Simulation summary

GGA-PBEsol run on Ge(100)-(2×1), with one H on each dimer atom, band of the rock of CH3 bonded to N (mixed with the rock of CH3 bonded to C; the lower in wavenumber of 2 such; 4 modes per cell) at the reacting site after the step Ge-H* + Hf(NEtMe)4 → Ge-Hf(NEtMe)3* + HNEtMe, 1.3 nm² cell (remark: not checked against measurements; the product may have lower forms) finished: per-cell infrared absorption intensity for light polarized normal to the surface = 1.1 km/mol
GGA-PBEsol run on (101) surface of α-cristobalite SiO2 with 4.9 Q³ silanols/nm², band of the antisymmetric N-C stretch of CH3 bonded to N (mixed with the rock of CH3 bonded to N; bend of OH bonded to Si; the lower in wavenumber of 2 such; one mode per cell) at the reacting site after the step O-H* + HfCp(NMe2)3 → O-Hf(C5H5)(NMe2)2* + HNMe2, 1.6 nm² cell (remark: not checked against measurements; the product may have lower forms) finished: per-cell infrared absorption intensity for light polarized normal to the surface = 0.4 km/mol
r2SCAN+rVV10 run on β-phase Si3N4 (0001) surface with areal densities of 6.0 NH2/nm² and 6.0 NH/nm², band of the Si-N stretch of NH2 bonded to Si (mixed with the motion of the slab's own bonds; one mode per cell) at the reacting site after the step N-H* + Hf(NEtMe)4 → N-Hf(NEtMe)3* + HNEtMe, 1.5 nm² cell (remark: not checked against measurements; the product may have lower forms) finished: per-cell infrared absorption intensity for light polarized normal to the surface = 0.1 km/mol
GGA-PBEsol run on AlN(0001) covered by 3/4 ML NH2 + 1/4 ML NH3 at Al atop sites, band of the symmetric N-H stretch of weakly hydrogen-bonded NH2 bonded to Al (6 modes per cell), 1.0 nm² cell (remark: not checked against measurements; the slab has an unscreened polarization field; rough, from few k-points) finished: IR intensity per cell summed over both in-plane directions = 240 km/mol